Computed values

compound, case, functional, remark, In 3d binding energy minus its mean value in the defect-free film (averaged over 17 In sites) [eV], In 3d binding energy minus its mean value in the defect-free film (minimum over 17 In sites) [eV], "maximum ΔE_B(In 3d) over 17 In-occupied sites, referenced to the mean for In in the defect-free film [eV]", ΔE_B(In 3d) relative to the In average in the defect-free film (mean of the 6 sites coordinated to 3 O) [eV], ΔE_B(In 3d) relative to the In average in the defect-free film (mean of the 10 sites coordinated to 4 O) [eV], Zn 2p binding energy minus its mean value in the defect-free film (averaged over 29 Zn sites) [eV]
amorphous phase of In-Ga-Zn-O with 1:3:6 cation stoichiometry, metal with a share of the trapped electrons at interstitial H (charge -1; with two electrons trapped on metals), HSE06 ΔSCF on r2SCAN geometries, "not checked against measurements; a learned potential made the glass; without the cell's charged background, about 0.2 eV higher per unit of positive charge; some sites may ionize in a larger cell; most sites include a lasting rearrangement of the glass; most sites are probably less stable than at charge +1", -0.48, -1.18, -0.06, -0.25, -0.62, -0.17